We ran optB86b-vdW on r²SCAN geometries on a Mo<sub>Pt</sub> center in PtAl<sub>2</sub> [Fm-3m] (remark: not checked against measurements) and found that its Mo impurity formation energy, referenced to bulk Mo and bulk Pt is 4.32 eV.
We ran r²SCAN+rVV10 on the 8-formula-unit SrZrO<sub>3</sub> perovskite supercell with 1 In substituted for Zr and 1 F for O (lowest arrangement found, stress-free, space group P1) (remark: not checked against measurements) and found that its O contribution to the valence band maximum is 0.87, its In contribution to the valence band maximum is 0.09, its Zr contribution to the conduction band minimum is 0.87, its Sr contribution to the conduction band minimum is 0.07 and its O contribution to the conduction band minimum is 0.06.
When an In atom (bonded to 6 O; 3.67 Å from the defect) at an O vacancy (charge +2; the missing O was bonded to 4 In; nearest metals In at 2.0 Å, In at 2.2 Å, In at 2.3 Å, In at 2.3 Å and Ga at 3.4 Å) in amorphous In-Ga-Zn-O (In:Ga:Zn = 10:1:1) is calculated with HSE06 on r²SCAN geometries (remark: such values missed their lab check, which had only other elements; a learned potential made the glass), the C_Q(¹¹⁵In) is 158 MHz.
We ran r2SCAN meta-GGA on a Ga atom (bonded to 4 O; 3.22 Å from the defect) at an O vacancy (charge 0; the missing O was bonded to 2 Ga and 1 Zn; nearest metals Ga at 1.6 Å, Zn at 1.7 Å, Ga at 2.8 Å, Zn at 3.0 Å and Ga at 3.2 Å) in gallium zinc oxide (amorphous, 1 Ga per 1 Zn) (remark: such values missed their lab check; a learned potential made the glass) and found that its C_Q (e²qQ/h) of ⁷¹Ga is 13.8 MHz and its quadrupolar asymmetry is 0.13.
When the band of the antisymmetric C-H stretch of CH3 bonded to N (the 2nd highest in wavenumber of 3 such; 3 modes per cell) at the reacting site after the step Hf-O-H* + SiH(NMe2)3 → Hf-O-SiH(NMe2)2* + HNMe2 (earlier: HfCl4 binds at O-H and loses Cl as HCl, then H2O replaces the grafted group's Cl with OH, releasing HCl (three times)) on α-cristobalite SiO2(101) with 4.9 single silanols per nm² (1.6 nm² cell) is calculated with rev-vdW-DF2 (remark: such values missed their lab check in r2SCAN+rVV10; the product may have lower forms), the intensity-weighted band center in the harmonic approximation is 2969 cm⁻¹.
When the etch step (*Ge)2(*SiH)Ge• + NF3(g) → (*Ge)2(*SiH)GeF + NF2(g) (the dangling bond taking F from NF3) on Si0.5Ge0.5(100)-(2×1), with one H on each dimer atom (1.22 nm² cell) is calculated with HSE06-D3(BJ)//r²SCAN+rVV10 (remark: not checked against measurements; one random arrangement of the alloy), the pre-reaction adsorption energy (negative = favorable) is -0.14 eV, the overall reaction energy (isolated reactants to isolated products) is -2.27 eV, the energy of reaction from infinitely separated reactants to surface-bound products prior to desorption is -2.40 eV and the E<sub>des</sub> of the gaseous product is 0.13 eV.
When bcc Mo Σ5 (310)[001] symmetrical tilt grain boundary with Na impurity (one solute atom per 0.78 nm²) is calculated with r2SCAN meta-GGA (remark: only its sign was checked against measurements), the Rice-Wang ΔW<sub>sep</sub> per solute, most favorable free-surface site on either side of the fracture (< 0 embrittling) is -3.51 eV and the Δ(2γ_int), solute at its most stable site on either fracture surface is -0.72 J m-2.
When Y<sub>Al</sub>–La<sub>Al</sub> in alpha-Al<sub>2</sub>O<sub>3</sub> (charge -1, spin 1/2, about C1 symmetry, nucleus: Al with 6 O at 1.78 to 2.06 Å, 4.89 Å from the atom with the most spin) is calculated with HSE06 hybrid DFT, the ²⁷Al quadrupolar coupling constant is -13.7 MHz, the η<sub>EFG</sub> is 0.08, the spin density integrated over the atom's Voronoi cell is 0.008 electrons, the net s-electron spin within the atom's projector augmented-wave sphere is 0.005 electrons, the spin-up minus spin-down p occupation in the atom's PAW sphere is 0.003 electrons and the d-projected spin magnetization within the atom's PAW sphere is 0.001 electrons.
We ran r²SCAN molecular dynamics on one impact of a neutral 25 eV Kr atom on F/Si(100)-(2×1) (two F per dimer, one on each atom) (incident along the normal, on a line that passes 1.31 Å from Si 2.5 Å below the top and 0.63 Å from Si 3.9 Å below the top, slab at 0 K, depths below the host's highest atom, negative above it) (remark: one trajectory, not a mean) and found that its potential energy change at 1.3 fs is -0.02 eV, its potential energy change at 9.8 fs is 0.07 eV, its potential energy change at 18.4 fs is 0.53 eV, its potential energy change at 27.2 fs is 1.40 eV, its potential energy change at 36.1 fs is 1.42 eV and its potential energy change at 45.1 fs is 1.18 eV.
When Ru(PF3)5 adsorbed on Ru(0001) precovered with 5.7 CO per nm² (1.59 nm² cell) is calculated with rev-vdW-DF2, the net atoms-in-molecules (AIM) charge of the adsorbate is -0.02 e, the work function shift upon adsorption is -0.35 eV and the harmonic ν<sub>max</sub> of the adsorbate is 907 cm⁻¹.
When Ga interstitial in a-Ru<sub>46</sub>W<sub>28</sub>N<sub>26</sub> (relaxed from the largest voids, mean over sites) is calculated with r2SCAN meta-GGA (remark: this method missed its lab check; a learned potential made the glass; the glass settled further at some sites; single hops understate the barrier to diffusion), the smallest single-jump activation barrier is 1.37 eV.
We ran r2SCAN meta-GGA on H at the Σ19(331)[1-10] STGB in fcc Cu (substituting for Cu 0.8 Å from the boundary plane, one solute atom per 1.11 nm²) (remark: this method missed its lab check; the solute relaxes over 1 Å off that site) and found that its segregation energy with respect to the interstitial solute in bulk Cu (negative if bound) is 0.54 eV.
We ran optB88-vdW//rev-vdW-DF2 on the reaction Rh(MeCp)(chd)* → Rh(MeCp)* + chd* on Rh(211) precovered with 7.3 CO per nm² (1.78 nm² cell, chd: 1,3-cyclohexadiene) (remark: the same calculation in rev-vdW-DF2 missed its lab check on clean surfaces' barriers; the saddle has no imaginary mode on a rigid slab; the layer rearranges into a higher form than its reference, and a lower one may exist; the saddle is mainly another motion than the bond's breaking) and found that its forward barrier E<sub>a</sub>,fwd, referenced to the adsorbed reactant is 1.66 eV and its E<sub>TS</sub> relative to the gas-phase reactant is -0.91 eV.
We ran PBEsol on r²SCAN geometries on one excess Ga atom in amorphous Si-rich silicon nitride (SiN) hydrogenated to 13 at.% H (charge +1, Fermi level at mid-gap, mean over cells' lowest sites) (remark: not checked against measurements; the glass is a bond-switching model) and found that its incorporation energy with respect to bulk Ga is 1.22 eV and its solution energy relative to an isolated Ga atom is -1.84 eV.
When the reaction Al(CH3CH(CH2)CH3)I2* → Al(CH3CH(CH2)CH3)I* + I* on Al/Cu-terminated θ-CuAl2(101) is calculated with harmonic transition-state theory on optB88-vdW//rev-vdW-DF2 (remark: the same calculation in rev-vdW-DF2 missed its lab check on barriers), the lg(k<sub>fwd</sub>/s⁻¹) at 200 °C is 12.3, the lg(k<sub>fwd</sub>/s⁻¹) at 300 °C is 12.3, the lg(k<sub>fwd</sub>/s⁻¹) at 400 °C is 12.3, the log10 of the reverse reaction rate per site in s⁻¹ at unit coverages and 300 °C is 11.8 and the log10 of the reaction probability per incident gas molecule at 300 °C is 0.0.
When a single Pd adatom on bare NiAl(110) (unreacted with the surface) is calculated with RPBE (remark: the same calculation in r2SCAN+rVV10 missed its lab check), the adatom binding energy E<sub>b</sub>, free-atom reference (positive = bound) is 3.19 eV.
We ran r2SCAN meta-GGA on a Zn atom (bonded to 5 O at 1.92 to 2.17 Å) in amorphous In-Ga-Zn-O (In:Ga:Zn = 2:3:1) (defect-free, quenched sample 5) (remark: such values missed their lab check; a learned potential made the glass) and found that its ⁶⁷Zn quadrupolar coupling constant C_Q is -10.6 MHz and its quadrupolar asymmetry is 0.81.
When the reaction Si-O + NH3 → Si-NH2 + H-O of one molecule with one Si-O bond in TiSi<sub>2</sub>O<sub>6</sub> glass (at one 1.64 Å bond picked for a low transition state, with the attacked Si bonded to 4 O, and the leaving O to 1 Si and 1 Ti at an angle of 140° to the bond, in the product) is calculated with r²SCAN+rVV10 (remark: a learned potential made the glass), the r(Si_attacked–O_leaving) is 3.27 Å, the distance between the attacked Si and the N of the molecule is 1.73 Å, the N(molecule)–H(transferred) distance is 1.60 Å and the r(leaving O···transferred H) is 1.03 Å.
When subsurface interstitial Si under the Al-terminated Al3Ti(110) surface (1.4 Si atoms/nm², most stable site up to 2.15 Å deep) is calculated with BEEF-vdW on rescaled rev-vdW-DF2 geometries (remark: the same calculation in rev-vdW-DF2 missed its lab check on pure metals; metastable, as a structure with a displaced host atom lies over 1 eV lower), the absorption energy (Si taken from solid Si, negative if exothermic) is 1.45 eV.
When gaseous B(NCO)3 (name: tris(isocyanato)borane) is calculated with G0W0@ωB97X-D3(BJ)//ωB97X-D3(BJ) (remark: not checked against measurements), the negative of the energy of occupied level 8 relative to vacuum, counted from the highest, degenerate levels grouped is 22.3 eV, the negative of the energy of occupied level 9 relative to vacuum, counted from the highest, degenerate levels grouped is 29.6 eV, the negative of the energy of occupied level 10 relative to vacuum, counted from the highest, degenerate levels grouped is 30.2 eV and the negative of the energy of occupied level 11 relative to vacuum, counted from the highest, degenerate levels grouped is 34.8 eV.
When Janus monolayer TaOBrI of NbOI<sub>2</sub> type with Br on top and I on the bottom (relaxed from a polar start) is calculated with PBEsol with spin-orbit coupling (remark: not checked against measurements; it has no polar well), the calculated band gap E<sub>g</sub> is 0.8 eV.
We ran rev-vdW-DF2 on SiH<sub>3</sub>Cl* → SiH<sub>2</sub>Cl* + H* on CoSi(100) (Co/Si-terminated) with 1.3 nm⁻² of preadsorbed N,N'-diisopropylacetamidinate (1.56 nm² cell, iPr-amd: N,N'-diisopropylacetamidinate) (remark: this method missed its lab check on clean surfaces' barriers; the clean surface's value is doubtful; the clean surface's cell may differ in width) and found that its transition-state energy relative to that on the clean surface, both referenced to the gas phase is -0.16 eV.
When Br-doped SnO<sub>2</sub> (P42/mnm, 1.04% of O sites substituted, 5.7×10²⁰ cm⁻³) (periodic array of neutral dopants, at the undoped r2SCAN lattice, site symmetry mm2, no spin-orbit coupling) is calculated with LAK on r²SCAN geometries (remark: not checked against measurements; another form is close in energy, and other methods may prefer it), the height of the Fermi level above the conduction band bottom for rigid-band doping of the pure crystal to the same free-electron density is 0.861 eV and the DOS(E<sub>F</sub>) of the pristine host under equivalent rigid-band electron doping is 1.2e+21 per eV per cm³.
We ran B3LYP-D4/C-PCM on the third intermediate in the aqueous cleavage of the Sc-O bond of ScCl2(H2O)-OSc(OH)2(H2O) (a cluster model of Sc2O3) by HF2⁻ (3 further explicit waters, etchant at 1 mol/L, a path on which the metal first binds the new group; at this point: with the bond whole and a new group other than water on the metal) and found that its Sc-O bond distance (bond to the leaving group) is 2.350 Å.
When an N atom (in C11H24HfN3; bonded to 2 C and Hf; one of 2 alike) of reacted HfCp(NMe2)3 (split into C9H17HfN2 (on O) and C2H7N (with H from the slab, with no bond to the surface)) on amorphous HfO2 with 6.7 OH per nm² (coverage 0.84 per nm²) is calculated with HSE06 ΔSCF on r²SCAN+rVV10 geometries (remark: not checked against measurements; one small patch, and a learned potential made the glass; other products may be lower), the N 1s core-level shift (CLS) vs. N bonded to 2 C and Hf in gas-phase CpHf(NMe2)3, averaged over 3 such atoms is -1.48 eV.
We ran r2SCAN meta-GGA on an O atom (bonded to 3 Ga; 3.30 Å from the defect) at an O vacancy (charge +2; the missing O was bonded to 3 Ga; nearest metals Ga at 1.8 Å, Ga at 2.0 Å, Ga at 2.3 Å, Ga at 2.5 Å and Ga at 3.2 Å) in indium gallium oxide (amorphous, 1 In per 5 Ga) (remark: such values missed their lab check; a learned potential made the glass; includes a lasting rearrangement of the glass) and found that its ¹⁷O NMR quadrupolar coupling parameter C_Q is 6.68 MHz and its quadrupolar asymmetry is 0.47.
We ran r2SCAN meta-GGA on Cl on Se's site next to interstitial H in 2H-WSe2 [P63/mmc] (2H polytype, at the measured lattice, charge -1, Cs symmetry, atom: the defect's H, with 2 W and 1 Cl as neighbours) and found that its single-atom spring constant k<sub>max</sub> along the stiffest direction with all other atoms clamped is 7.09 eV/Å², its self-force constant along the middle principal axis with the rest of the lattice frozen is 6.04 eV/Å², its on-site force constant along the softest direction (all other atoms fixed) is 2.47 eV/Å² and its harmonic zero-point energy difference (H minus D) is 63 meV.
When the reaction Ru(C6H6)(chd)* → Ru(chd)* + C6H6* on Al-terminated RuAl(100) precovered with 1.2 chd per nm² (1.61 nm² cell, chd: 1,3-cyclohexadiene) is calculated with RPBE//rev-vdW-DF2 (remark: DFT didn't follow the whole path), the E<sub>TS</sub> relative to the gas-phase reactant is 2.54 eV.
When a Mg<sub>Si</sub> center in 3C-SiC (net spin 3 μB at charge +1 and 2 μB at charge 0) is calculated with r2SCAN meta-GGA (remark: this method missed its lab check), the transition level ε(+/0) measured from the VBM is 0.19 eV and the transition level ε(+/0) measured down from the CBM is 1.53 eV.
When a bilayer of MoSiGeN4 (N-Si-N-Mo-N-Ge-N from the bottom) on WSi2N4 in AbBcBbA AbBcBbA stacking (sites lettered from the bottom, anions in capitals, strained to a common lattice) is calculated with r²SCAN+rVV10 (remark: not checked against measurements), the total energy relative to AbBcBbA BcCaCcB stacking is 67.16 meV per unit cell, the interlayer separation measured between the facing planes of atoms is 3.501 Å and the potential step (top vacuum minus bottom vacuum) is -579.0 mV.
When a Cl atom (in Cl3Si; bonded to Si; one of 2 alike) of reacted SiCl4 (split into Cl3Si (on Cu and O) and Cl (on Cu)) on pristine Cu<sub>2</sub>O(111) (coverage 0.81 per nm²) is calculated with r²SCAN ΔSCF on r²SCAN+rVV10 geometries (remark: not checked against measurements; another termination may be more stable; the surface is metastable, as it has a lower form; includes a rearrangement of the slab; other products may be lower), the initial-state term of ΔE<sub>B</sub>(Cl 2p3/2) relative to Cl attached to Si in SiCl<sub>4</sub> gas is 0.41 eV.
We ran r²SCAN+rVV10 on oxygen vacancy near the GeO<sub>2</sub>/Ge(001) interface (1.9 Å into the amorphous GeO2 from interface 1, total charge 0, reaction: Ge-Ge + HF → Ge-F + H-Ge) (remark: one path at one site in one model; an end point may not be fully relaxed; not checked against measurements) and found that its forward energy barrier is 1.78 eV.